When an O atom (bonded to 4 Zn; 4.00 Å from the defect) at interstitial H (charge +1; as a hydroxyl; nearest metals Zn at 2.4 Å, Ga at 2.5 Å, Zn at 2.6 Å, Zn at 2.6 Å and Zn at 2.8 Å) in amorphous Ga-Zn-O with Ga:Zn = 1:5 is calculated with LAK on r2SCAN geometries (remark: such values missed their lab check; a learned potential made the glass; includes a lasting rearrangement of the glass), the C_Q(¹⁷O) is -1.69 MHz.

We ran HSE06 + transition-state theory with a kT/h prefactor on a regular Hf-O bond near the o-HfO2(100)/a-SiO2 interface (0.6 Å into the orthorhombic HfO2 from interface 1, total charge 0, reaction: Hf-O + H2 → Hf-H + H-O) (remark: one path at one site in one model; not checked against measurements) and found that its log10(kf/s⁻¹) with zero-point energy correction at 125 °C is -8.2, its log10(kf/s⁻¹) with zero-point energy correction at 400 °C is 0.7, its zero-point-corrected log10 of the reverse reaction rate in s⁻¹ at 125 °C is 3.0 and its zero-point-corrected log10 of the reverse reaction rate in s⁻¹ at 400 °C is 7.3.

We ran r2SCAN on HSE06 geometries on a zirconium–zinc defect pair (Zr_{Ga}–Zn_{Ga}) in β-gallium oxide in #12 (charge +1, spin 1/2, on the Ga site with 4 O at a mean 1.84 Å and the Ga site with 6 O at a mean 2.00 Å, about C1 symmetry, nucleus: Ga with 4 O at 1.83 to 1.88 Å, 3.25 Å from the atom with the most spin) (remark: the isotropic part lacks core polarization; in a test radical the isotropic part was over 25% off the all-electron value) and found that its ⁶⁹Ga isotropic hyperfine coupling is -34.9 MHz and its dipolar hyperfine coupling T(⁶⁹Ga) (A∥ = A_iso + 2T) is 0.71 MHz.

When the 12 O atoms (those within 4 Å of the defect) at interstitial H (charge -1; as H on metal; nearest metals Ga at 1.6 Å, Zn at 1.9 Å, Ga at 3.0 Å, Ga at 3.2 Å and Ga at 3.2 Å) in amorphous Ga-Zn-O with Ga:Zn = 5:1 is calculated with r²SCAN (remark: not checked against measurements; a learned potential made the glass; usually not the lowest form at this charge; without the cell's charged background, about 0.2 eV higher per unit of positive charge), the average O 1s XPS binding-energy shift (initial-state approximation, referenced to the same atoms without the defect) is -0.06 eV.